formula	symmetry	method	B_0 [GPa]
Rb3O4F	I4/mmm	PBEsol	24
Cu4Pt7	P-1	PBEsol	242